First-principles data

Task: estimate the r²SCAN result for an H atom (neighbours Ga at 1.67 Å (which has 3 O), In at 1.88 Å (5 O); nearest O at 2.53 and 2.56 Å; H at 2.20 Å) at an O vacancy holding two H (charge 0; as two H on metals; the missing O was bonded to 1 In, 1 Ga and 2 Zn; nearest metals Ga at 1.8 Å, Zn at 2.0 Å, In at 2.2 Å, Zn at 2.3 Å and In at 3.6 Å) in amorphous InGaZnO4 quenched at 270 K/ps (remark: such values missed their lab check, which had only other elements; a learned potential made the glass).
Answer: C_Q(²H) 0.088 MHz and η (EFG) 0.02

Task: estimate the r2SCAN on r2SCAN+rVV10 geometries result for a P atom (bonded to 3 H, and to Si of the surface) of intact adsorbed PH3 on dehydrated a-SiO2 (strained, exposed Si sites, 1.4 free OH nm⁻²) (areal coverage of 0.69 per square nanometer) (remark: one small patch, and a learned potential made the glass; the surface is metastable, as it has a lower form).
Answer: net Bader charge of the phosphorus atom in the ground state 1.45 e, QTAIM charge of P in the presence of the core hole, including the hole's charge 0.17 e and Bader electrons gained by the adsorbate upon core-hole creation (overestimates the charge transfer) 0.22